According to r2SCAN ΔSCF, the W–Zn complex (WIn–ZnGa) in monoclinic ZnGaInO₄ [P2/m] (Ga and Zn ordered in rows, charge +2, on the In site with 6 O at 2.15 to 2.21 Å, atom: Zn with 5 O at 1.96 to 2.18 Å, part of the defect) (remark: such values missed their lab check, which had only other elements) has a Zn 2p core-electron binding energy shift (ΔCEBE) relative to the pristine lattice of 0.34 eV, an initial-state Zn 2p binding-energy shift with respect to the pristine crystal of 0.41 eV and a screening contribution to the Zn 2p binding-energy shift with respect to the pristine crystal of -0.07 eV.